DFT results

r2SCAN with HSE06 band edges run on zinc oxide ZnO, Zn self-interstitial (Zn(i)) (remark: further charges may be stable) finished: (2+/+) CTL above the VBM = 2.40 eV, (2+/+) CTL below the CBM = 0.13 eV, (+/0) CTL below the CBM = 0.03 eV
r2SCAN meta-GGA run on PaPt5 (F-43m), (100) surface, ending in half a plane of Pt over 2 Pt finished: mean in-plane tensile surface stress = 1.2 N/m
r2SCAN+rVV10 with HSE06 band edges run on indium antimonide InSb, Sb self-interstitial (Sb(i)) finished: number of unpaired spins in charge state +1 = 0.00, number of unpaired spins in charge state 0 = 1
r2SCAN with HSE06 band edges run on mercury zinc sulfide HgZn2S3 (No. 43), S-on-Zn antisite defect (S(Zn)), 8a (0, 0, 1.0) finished: (2+/+) CTL above the VBM = 0.46 eV, (2+/+) CTL below the CBM = 1.64 eV, (+/0) CTL above the VBM = 0.92 eV, (+/0) CTL below the CBM = 1.18 eV, (0/−) CTL above the VBM = 1.61 eV, (0/−) CTL below the CBM = 0.50 eV
HSE06 hybrid DFT run on gallium nitride GaN, Be–vacancy defect pair (Be(Ga)–v(Ga)) (remark: Be_Ga–v_Ga(+1) can rearrange into a lower defect; the host may rearrange around Be_Ga–v_Ga(+1); Be_Ga–v_Ga(0) can rearrange into a lower defect; Be_Ga–v_Ga can rearrange into a lower defect) finished: (+/0) CTL above the VBM = 0.60 eV, (+/0) CTL below the CBM = 2.60 eV
HSE06 hybrid DFT run on beta-Si3N4 (No. 176), C–Mg defect pair (C(Si)–Mg(Si)) (remark: the host may rearrange around C_Si–Mg_Si(+1)) finished: complex binding energy (isolated defects minus complex) for E_F at the VBM = 2.88 eV
HSE06 hybrid DFT run on chalcopyrite BeGeN2, N-on-Ge antisite defect (N(Ge)) finished: (+/0) CTL above the VBM = 2.20 eV, (+/0) CTL below the CBM = 2.26 eV, (0/−) CTL above the VBM = 3.16 eV, (0/−) CTL below the CBM = 1.30 eV, (−/2−) CTL above the VBM = 3.58 eV, (−/2−) CTL below the CBM = 0.88 eV
r2SCAN meta-GGA run on sodium niobium sulfide NaNbS2 (No. 194), (10-14)-oriented surface, outermost layer S, subsurface S finished: Δz of surface S (positive away from the slab center) = -0.04 Å
HSE06 hybrid DFT run on Sc2Ti2O7 (C2/m), (110) surface, ending in O over O and Sc, from the bulk band edges finished: ionization energy = 8.76 eV
r2SCAN meta-GGA run on mullite-type Bi2Al4O9 (1 0 0) surface, outermost layer Bi, subsurface AlO2 finished: occupied surface-state energy relative to the VBM = 0.56 eV, mean in-plane tensile surface stress = 0.0 N/m
r2SCAN meta-GGA run on ThTi2O6 (C2/c), (111) surface, ending in O over O and TiO2 finished: Δz of surface O (positive away from the slab center) = -0.08 Å
r2SCAN with HSE06 band edges run on ZrP2O7 (No. 58), N incorporated on the O sublattice (N(O)), direct coordinates 0 0.5 0, Wyckoff symbol 2c (remark: The perfect crystal gains by a distortion that a defect or a carrier set off in another calculation, so it is probably unstable at 0 K, and these numbers are for the undistorted form) finished: number of unpaired spins in charge state +1 = 2, number of unpaired spins in charge state 0 = 1, number of unpaired spins in charge state -1 = 0.00
r2SCAN meta-GGA run on Sc6MoO12 (R-3), (10-11) surface, ending in 2 O over Sc, from the bulk band edges finished: ionization energy = 7.16 eV
r2SCAN meta-GGA run on hafnium nickel antimonide Hf3NiSb7 (No. 62), (0 0 1)-oriented surface, outermost layer Sb, subsurface HfNiSb, Sb and Sb finished: mean in-plane tensile surface stress = 0.2 N/m
HSE06 hybrid DFT run on magnesium oxide MgO, B interstitial migration, triply positive (remark: this method missed its lab check) finished: E_mig for diffusion in three dimensions = 2.60 eV
r2SCAN meta-GGA run on zirconium copper silicide Zr4CuSi4 (No. 12), (1 1 2)-oriented surface, outermost layer Si, subsurface ZrSi finished: workfunction = 4.12 eV